First-principles data

WC (P-6m2), Ru migration by the vacancy mechanism, on W's site, paired with a vacancy of W; PBEsol on r²SCAN geometries (remark: not checked against measurements; activation energies built on it missed their lab check); E_m in the (001) plane 4.30 eV; upper bound on the 3D migration barrier 4.31 eV; highest saddle-point energy for solute jumps, relative to the most stable solute–vacancy pair 4.31 eV
wurtzite-type ZnO(10-10), clean surface, reaction Zn* + SnCl4(g) → [1 Sn in Zn's place, with 2 Cl adsorbed]* + ZnCl2(g) at a top Zn atom (originally bonded to 3 O), 1.34 nm² cell; r²SCAN+rVV10 (remark: not checked against measurements); reaction energy ΔE of the surface conversion -1.67 eV
the gas-phase dissociative ionization e⁻ + GaMe2(OSiMe3) → GaMe(OSiMe3) + CH3⁺ + 2 e⁻; PBE0-D3(BJ)//ωB97X-D3(BJ) (remark: not checked against measurements); minimum energy thermochemically required for the reaction at 0 K 13.07 eV
CH3C(N)NC(CH2)CH2O adsorbed on the Cu (111) facet; rev-vdW-DF2; q_Bader(ads) -1.43 e; adsorption-induced work function change at a coverage of one adsorbate per 0.9 nm² -0.97 eV; upper end of the adsorbate's harmonic vibrational spectrum 3141 cm⁻¹
the gas-phase dissociative electron attachment e⁻ + Ir(SiH3)(CO)3 → Ir(SiH3)(CO)2⁻ + CO; r²SCAN-D4//ωB97X-D3(BJ) (remark: not checked against measurements); minimum energy thermochemically required for the reaction at 0 K -0.14 eV
In-Ga-O in the amorphous phase (In:Ga at. ratio 3:1), O atom (of a hydroxyl; neighbours In at 2.12 Å (which has 5 O), In at 2.28 Å (6 O), In at 2.30 Å (6 O); H at 0.987 Å; 0.99 Å from the defect) at interstitial H (charge +1; as a hydroxyl; nearest metals In at 2.4 Å, Ga at 2.7 Å, In at 2.7 Å, In at 2.8 Å and In at 2.9 Å), 1 eV broadening, energy scale calibrated to ZnO's measured peak; r²SCAN with a full core hole (remark: not checked against measurements; a learned potential made the glass); absorption cross-section at the only O K-edge peak 1.19 Mb
SiO2 on the polar faces of GaN, O vacancy (charge 0; 1.2 Å into the amorphous SiO2 from the interface at the Ga face (0001) of GaN; nearest its centre are Si at 1.5 Å, Ga at 1.6 Å and O at 2.5 Å) in a stack; PBEsol on HSE06 geometries (remark: atoms' shifts narrowly missed their lab check; one small model of the interface); initial-state shift in the 2p binding energy of one silicon atom caused by the defect centered 1.5 Å away 0.48 eV; initial-state shift in the 2p binding energy of one gallium atom caused by the defect centered 1.6 Å away 0.22 eV; initial-state O 1s core-electron binding energy shift (ΔCEBE) induced by the defect on one atom lying 2.5 Å from its centre, the lower in value of 2 classes at that radius 0.31 eV; change in O 1s binding energy on introducing the defect (initial-state model, single atom, higher in value of 2 kinds of site 2.5 Å from the defect centre) 0.38 eV; initial-state shift in the 1s binding energy of one oxygen atom caused by the defect centered 2.7 Å away 0.24 eV; initial-state shift in the 1s binding energy of one nitrogen atom caused by the defect centered 3.0 Å away -0.10 eV
Ta2N (P-31m), Ni on Ta's site, rich limits set by the pure elements or spontaneous vacancies, ignoring other compounds; optB86b-vdW on r²SCAN geometries (remark: not checked against measurements); Ni impurity formation energy in the Ta-rich limit, referenced to bulk Ni 2.18 eV; Ni impurity formation energy in the N-rich limit, referenced to bulk Ni 0.63 eV
fragmentation of gaseous WI⁺ to W⁺ and neutral I; ωB97M-V//ωB97X-D3(BJ) (remark: not checked against measurements; includes a large, rough spin-orbit shift); dissociation energy D_0 2.80 eV
the gas-phase reaction BMe2(O2CH) → BHMe2 + CO2; ωB97M(2)//PBE0-D3(BJ) (remark: not checked against measurements); ΔH_rxn at 298 K 75.8 kJ/mol
bare β-Si3N4(10-10), surface N atom (bonded to 2 Si, and to Hf of the adsorbate; level with the adsorbate-free surface's top heavy atom; one of 2 alike) beside reacted HfCl4 (split into Cl2Hf (on N and Si) and 2 × Cl (on Si)), coverage 0.76 per nm²; PBEsol ΔSCF on r²SCAN+rVV10 geometries (remark: its lab check passed, but had no case like this; other products may be lower); N 1s XPS binding energy referred to the vacuum level of the surface before adsorption and calibrated to a single measured peak 403.25 eV; N 1s binding energy shift relative to the substrate peak -0.41 eV
Si-O bond breaking by HF(aq) in SiO2 modeled as a Si(OH)2F-OSiH3 cluster, 3 further explicit waters, etchant at 1 mol/L, associative path; DLPNO-CCSD(T)/CBS//B3LYP-D4 plus ωB97M-V/SMD solvation (remark: this method missed its lab check; the change with temperature is unreliable); per-bond log10 TST rate (rate in s⁻¹) for 1 M etchant at T = 80 °C 3.6
Al3Zr (I4/mmm), 0.2 at.% excess Al, D023 structure; RPBE + transition-state theory with r²SCAN vibrations (remark: the same calculation in r2SCAN missed its lab check on diffusion in compounds; a lower path may exist); activation energy for net-transport (non-tracer) diffusion of Al along the c axis at 300 °C 2.93 eV; log10 D_Al (cm²/s) at 100 °C, ∥ c, net transport, not tracer -39.7; log10 D_Al (cm²/s) at 300 °C, ∥ c, net transport, not tracer -25.9; log10 D_Al (cm²/s) at 400 °C, ∥ c, net transport, not tracer -22.1
SiI4 adsorbed on Cl-terminated Si(100)-(2×1) with one Cl per dimer atom, coverage 0.85 per nm², intact; r²SCAN+rVV10; total Bader charge summed over the adsorbate atoms, net of nuclear charge 0.04 e; vacuum energy level shift on adsorption 0.03 eV
adsorbate-free Ru(0001), C atom (in C6H14NSi; bonded to H, N and 2 C; one of 2 alike) of reacted SiH3(NiPr2) (split into C6H14NSi (on Ru) and 3 × H (on Ru)), coverage 0.99 per nm²; r²SCAN on r²SCAN+rVV10 geometries (remark: other products may be lower; the hole is probably overscreened in this small cell; a charge-transfer final state, so the main line may lie higher); Bader charge on C in the core-hole state, including the charge of the hole -0.71 e; increase in the adsorbate's Bader electron population with the core hole (an overestimate of the charge transfer) 0.57
Au_6 cluster adsorbed on Ir(111), lowest flat-lying form; r²SCAN+rVV10; d_min(Au-Au) in the cluster 2.76 angstrom; min. distance to a surface iridium atom 2.72 angstrom; overall charge state of the cluster from Bader charge analysis -0.45 e; net spin magnetisation of the cluster by Hirshfeld partitioning 0.0 μB; cluster–substrate binding energy excluding the relaxation of the detached cluster (positive = bound) 10.05 eV
amorphous SiO2 surface with an OH density of 4.1 nm⁻², reaction O-H* + HfCp2Me2 → O-Hf(C5H5)2Me* + CH4 (HfCp2Me2 = bis(cyclopentadienyl)dimethylhafnium) at a full inhibitor layer of (dimethylamino)trimethylsilane (bound by SiMe3(NMe2) + H* → SiC3H9* + C2H7N; 2.8 per nm²), less one molecule per cell,, 1.45 nm² cell, gas at 10 Pa; transition-state theory on rev-vdW-DF2//r²SCAN+rVV10 (remark: not checked against measurements; one patch of a glass that a learned potential made; the slab has a lower form; with estimated vibrations); log10 of the site-normalised net rate (s⁻¹) at 150 °C, parallel reactions not considered -7.3; log10 of the site-normalised net rate (s⁻¹) at 250 °C, parallel reactions not considered -6.4; log10 of the site-normalised net rate (s⁻¹) at 350 °C, parallel reactions not considered -5.7
regular Si atom (as a self-trapping site) near the interface of monoclinic HfO2(001) on amorphous SiO2, 0.6 Å into the amorphous SiO2 from interface 1, at a site bonded to 4 O; DFT (r2SCAN) (remark: one site in one model; shallow levels aren't counted; includes a wider rearrangement of the stack; the carrier is trapped on other atoms nearby); favored charge state at E_F = E_V of monoclinic HfO2 2 e; most stable charge state with the Fermi level at the conduction-band minimum of monoclinic HfO2 -2 e
amorphous In-Ga-Zn oxide (In:Ga:Zn = 1:1:4), Ga atom (neighbours O at 1.85, 1.86 and 1.88 Å; H at 1.60 Å; nearest metal In at 2.97 Å; 1.6 Å from the defect) at an O vacancy holding one H (charge -1; as H on metal; the missing O was bonded to 1 In, 1 Ga and 1 Zn; nearest metals Ga at 2.0 Å, In at 2.1 Å, Zn at 2.4 Å, In at 3.2 Å and Zn at 3.5 Å); LAK ΔSCF on r²SCAN geometries (remark: not checked against measurements; a learned potential made the glass; it may ionize in a larger cell; metals trap two of the electrons, and in HSE06 such forms are almost never as stable as charge +1; without the cell's charged background, about 0.2 eV higher per unit of positive charge); Ga 2p XPS binding energy shift vs. the mean over Ga atoms in the defect-free film -0.26 eV
gaseous CuCl(OH2), name: aquachlorocopper; r²SCAN-D4//ωB97X-D3(BJ) (remark: not checked against measurements); electron affinity (vertical) 0.58 eV; adiabatic electron affinity (anion is a weakly bound complex of fragments) 0.68 eV; anion VDE (anion is a weakly bound complex of fragments) 2.16 eV
gaseous PMe2(SMe); PBE0-D3(BJ); electric dipole moment 0.68 D; HOMO energy, E_HOMO -6.46 eV; calculated HOMO-LUMO separation 6.23 eV; ZPVE 301.1 kJ/mol; standard molar entropy S°_m(298 K) 373 J/(mol K); wavenumber of the strongest IR-active mode in the harmonic approximation 967 cm⁻¹
amorphous sp²-bonded BN, one Ne atom, at one cell's bottleneck, in a ring of 7 B and 7 N atoms, centred 1.63 Å from the nearest atom of the undisturbed glass, closest contact Ne to N 2.33 Å; transition-state theory on r²SCAN+rVV10 (remark: not checked against measurements; the glass is a bond-switching model; bonds of the glass change; uncertain by an order of magnitude or more; a real film may be far more permeable); log₁₀ gas permeability in mol·m/(m²·s·Pa), that cell, dilute limit, 25 °C -40.8; log₁₀ gas permeability in mol·m/(m²·s·Pa), that cell, dilute limit, 200 °C -30.9; log₁₀ gas permeability in mol·m/(m²·s·Pa), that cell, dilute limit, 400 °C -25.9
sinoite (disilicon dinitride oxide), titanium-on-silicon substitution, charge -2, spin 1, about C1 symmetry, nucleus: Si with 1 O at 1.64 Å and 3 N at 1.64 to 1.75 Å, 3.01 Å from the atom with the most spin; hybrid DFT (HSE06) (remark: this charge is never the stable one; the ground state is unsure; the isotropic part lacks core polarization); ²⁹Si Fermi contact term -14.8 MHz; axial component b of the ²⁹Si hyperfine tensor (A∥ = a + 2b) -0.54 MHz
amorphous Ga2O3 (a-Ga2O3), O atom (bonded to 4 Ga at 1.91 to 2.04 Å), defect-free, quenched sample 3; HSE06 on r²SCAN geometries (remark: such values missed their lab check; a learned potential made the glass); ¹⁷O quadrupole coupling constant (C_Q) 2.22 MHz
wurtzite AlN with O on 6.25% of the anion sites and compensating vacancies on 2.08% of the cation sites, (0001) film at -3% biaxial strain, Al47N45O3 cell; r²SCAN+rVV10; calculated density 3.403 g/cc; effective polar phonon frequency (⊥ c) 724 cm⁻¹; effective polar phonon frequency (∥ c) 650 cm⁻¹
wurtzite gallium nitride, gold-on-gallium substitution, in its lowest form at each charge; hybrid DFT (HSE06) (remark: not checked against measurements); lowest principal value of the force dipole tensor at defect charge q = 0 (positive when it dilates the crystal) 6.7 eV; middle principal value of the elastic dipole tensor P_ij at q = 0 (positive = expands the crystal) 7.3 eV; largest eigenvalue of the defect force-dipole tensor at charge 0 (positive when the defect expands the lattice) 14.5 eV
zircon (ZrSiO4), interstitial lithium; hybrid DFT (HSE06) (remark: a lower state may be missing; this method missed its lab check on levels); E_ZPL (hole capture, initial charge 0) 5.77 eV; Franck–Condon shift for hole capture at charge 0 0.89 eV; mean phonon energy E_ph for capture of a hole by the 0 charge state 92 meV; lower bound to the Huang-Rhys S factor for hole capture at a centre in charge state 0 9.7; classical hole capture barrier from the configuration coordinate diagram (initial charge 0) 6.73 eV; photoluminescence peak energy for radiative recombination of a valence-band hole with the defect in charge state 0 4.89 eV
wurtzite aluminum nitride, vacancy-boron pair (V_Al–B_Al), in its lowest form at each charge; hybrid DFT (HSE06) (remark: not checked against measurements); lowest principal elastic dipole moment at charge -1 and E_F = E_v (positive sign: defect expands the lattice) -17.2 eV; intermediate principal value of the elastic dipole tensor (positive = expansive) for charge state -1, Fermi level at the VBM -5.4 eV; highest elastic dipole principal value for the defect with charge -1, Fermi level at the top of the valence band (expansion positive) -0.8 eV
amorphous In-Ga oxide (In:Ga = 1:5), O atom (bonded to 1 In and 2 Ga; 3.42 Å from the defect) at interstitial H (charge -1; as H on metal; nearest metals Ga at 1.6 Å, Ga at 2.6 Å, Ga at 3.1 Å, Ga at 3.2 Å and Ga at 3.3 Å); DFT (r2SCAN) (remark: not checked against measurements; a learned potential made the glass; usually not the lowest form at this charge; without the cell's charged background, about 0.2 eV higher per unit of positive charge; with the core hole its sign may differ); initial-state ΔBE(O 1s) vs. the O mean in the defect-free film 0.24 eV; O 1s binding energy shift without final-state effects, relative to the same atom in the absence of the defect -0.08 eV
the gas-phase abstraction Ru(CH2CHCHCH2)(PhEt) + OH → Ru(cyclo[C(CHCH3)CHCHCHCHCH])(CH2CHCHCH2) + H2O, PhEt: ethylbenzene; r²SCAN-D4//ωB97X-D3(BJ) (remark: the same calculation in ωB97M-V missed its lab check on transition metals' reaction enthalpies); Δ_rH(298 K) -129.0 kJ/mol
cubic hafnium nitride (HfN) (Fm-3m, no. 225), 1/2[1-10](111) slip; LDA on r²SCAN geometries (remark: not checked against measurements); γ_us (normal and lateral relaxation) 1657 mJ/m²
organosilicate glass (SiCOH) with 25% of its bridges as Si-CH2-Si (Si32C16O48H32 model), one NO molecule; PBE0-D3(BJ) on r²SCAN+rVV10 geometries (remark: not checked against measurements; the glass is a bond-switching model; the search can miss sites where the gas takes an electron or reacts; in some cells a lower site may be missing); overall diffusion barrier along the optimal minimum-energy path (MEP) through the glass, referenced to the lowest-energy site (5-cell median) 0.74 eV